When tetragonal Ti3CoRh2 in P4/mmm, tetragonal is calculated with HISS (remark: doubtful), the net magnetic moment μ is 0.18 μ_B/atom.

We ran PBEsol+SOC on orthorhombic HfFe5 in Cmmm, orthorhombic and found that its net magnetic moment μ is 1.69 μ_B/atom.